compound & system & theory & remark & thermodynamic threshold energy at 0 K [eV] \\
\hline
gas-phase DI process e⁻ + SeCl(NCO) → 2e⁻ + SeCl⁺ + NCO & - & PBE0-D3(BJ)//ωB97X-D3(BJ) & not checked against measurements & 11.78 \\
gas-phase dissociative ionization e⁻ + nBuNH2 → CH3CH2CH2CH2NH + H⁺ + 2 e⁻ & parent molecule: butylamine & r2SCAN-D4//ωB97X-D3(BJ) & - & 17.57 \\
gas-phase ion-pair formation e⁻ + SnH(vinyl) → SnH⁺ + C2H3⁻ + e⁻ & - & CCSD(T)//ωB97X-D3(BJ) & not checked against measurements & 9.37 \\
gas-phase dissociative ionization e⁻ + GeHEt2 → GeEt2⁺ + H + 2 e⁻ & - & r2SCAN-D4//ωB97X-D3(BJ) & not checked against measurements & 9.87 \\
the gas-phase ion-pair formation e⁻ + SiF2Br → SiF2⁺ + Br⁻ + e⁻ & - & B2GP-PLYP-D3(BJ)//ωB97X-D3(BJ) & not checked against measurements & 9.34 \\
the gas-phase dissociative ionization e⁻ + IrCp(CO)(N2) → IrCp(N2)⁺ + CO + 2 e⁻ & - & PBE0-D3(BJ)//ωB97X-D3(BJ) & not checked against measurements & 9.64 \\
gas-phase dissociative electron attachment e⁻ + ZrCl(OMe)3 → Zr(OMe)3⁻ + Cl & - & PBE0-D3(BJ)//ωB97X-D3(BJ) & not checked against measurements & 4.92 \\
the gas-phase dissociative ionization e⁻ + RuOBr4 → RuBr4⁺ + O + 2 e⁻ & - & r2SCAN-D4//ωB97X-D3(BJ) & not checked against measurements & 12.29 \\
gas-phase negative ion formation via e⁻ + HfF$_2$ → HfF⁻ + F & - & CCSD(T)//ωB97X-D3(BJ) & not checked against measurements; the spin-orbit correction may lower a closed shell slightly too much & 6.69 \\
gas-phase dissociative ionization e⁻ + ScCl2(OMe) → ScCl2⁺ + OCH3 + 2 e⁻ & - & r2SCAN-D4//ωB97X-D3(BJ) & not checked against measurements & 11.92 \\
the gas-phase dissociative ionization e⁻ + Si(vinyl)4 → Si(vinyl)3 + C2H3⁺ + 2 e⁻ & - & r2SCAN-D4//ωB97X-D3(BJ) & not checked against measurements & 12.38 \\
electron-attachment-induced cleavage of vapor-phase HNiPr$_2$ into neutral (CH$_3$)$_2$CHNHC(CH$_3$)$_2$ and the atomic hydrogen anion & parent molecule: diisopropylamine & r2SCAN-D4//ωB97X-D3(BJ) & not checked against measurements & 2.85 \\
gas-phase dissociative ionization e⁻ + SnF4(py) → SnF3(py)⁺ + F + 2 e⁻ & py: pyridine & ωB97M-V//ωB97X-D3(BJ) & not checked against measurements & 11.81 \\
the gas-phase dissociative electron attachment e⁻ + IrS2 → IrS⁻ + S & - & r2SCAN-D4//ωB97X-D3(BJ) & not checked against measurements & 2.44 \\
gas-phase dissociative electron attachment e⁻ + allyl → C2H3⁻ + CH2 & parent molecule: allyl radical & r2SCAN-D4//ωB97X-D3(BJ) & not checked against measurements & 4.69 \\
gas-phase dissociative electron attachment e⁻ + acnac → CH3CCHC(O)CH3⁻ + NMe & parent molecule: the neutral radical of the 4-methylamino-3-penten-2-onato ligand & B2GP-PLYP-D3(BJ)//ωB97X-D3(BJ) & not checked against measurements & 2.51 \\